Simulation summary

formula; space group; case; method; distance from As to its nearest atom (on the site nearest the fault plane) [Å]; distance from As to its nearest atom (far from the fault) [Å]
cubic SiC; F4̄3m; arsenic on a carbon site at an antiphase domain boundary lying on (110), after shear displacement parallel to the boundary plane, starting from the ideal structure, defect charge q = +1; DFT-r2SCAN; 1.898; 2.192